First-principles data

According to PET-OMat-S (machine-learned potential), orthorhombic In3As2Sb [Imm2] has a volume per atom of 31.8 Å³ per atom.